{"compound": "NiMnS4", "space_group": "C2/m", "system": "sheet, 1 layer", "method": "DFT-HSE06", "calculated energy gap [eV]": 0.59}
{"compound": "CaNi4Sn6", "space_group": "I-42m", "system": "(001) surface, 14.0 Å film", "method": "DFT-HSE06", "calculated energy gap [eV]": 0.00}
{"compound": "wurtzite-derived beryllium silicon nitride(100) surface", "system": "7.5 Å film", "method": "WC", "calculated energy gap [eV]": 2.57}
{"compound": "Pt2CuIn4", "space_group": "R-3m", "system": "(10-11) surface, 3.7 Å film", "method": "HSEsol", "calculated energy gap [eV]": 0.00}
{"compound": "InPt6Pd2", "space_group": "Imm2", "method": "HISS", "calculated energy gap [eV]": 0.00}
{"compound": "Tl2Li3Br5", "space_group": "C2/m", "method": "HISS", "calculated energy gap [eV]": 4.25}
{"compound": "Ir5Cr(010) surface", "space_group": "Cmmm", "system": "17.0 Å film", "method": "DFT-HSE06", "calculated energy gap [eV]": 0.00}
{"compound": "VMoTa4C6(100) surface", "space_group": "C2/m", "system": "9.3 Å film", "method": "DFT-HSE06", "calculated energy gap [eV]": 0.00}